First-principles data

At the r²SCAN level, carbon incorporated on the nitrogen sublattice (CN) (site 6 of 6) in HfTa3N6 (P2_1/m) (substituted fraction x = 1/24) shows a unit-cell parameter a of 8.550 angstrom, a lattice parameter b of 3.080 angstrom, a cell length c of 8.714 angstrom, an average nearest-neighbor distance at the 6-coordinate dopant site of 2.260 angstrom and a ΔV_atom/V_atom of 0.306 %.
At the r²SCAN level, Hf substituting for V (next to 8 V) in V8Rh (I4/mmm) (1 in 24) shows a unit-cell parameter a of 8.988 angstrom, a cell length c of 3.009 angstrom, an average nearest-neighbor distance at the 8-coordinate dopant site of 2.708 angstrom and a ΔV_atom/V_atom of 2.267 %.